DFT results

Task: estimate the r2SCAN result for orthorhombic W2Mo2ZrHf (Imm2, orthorhombic) (remark: doubtful: it includes the strain energy of another functional's geometry).
Answer: mixing energy relative to HfZrW4 and HfZrMo4 in the F-43m structure 5.535 meV atom⁻¹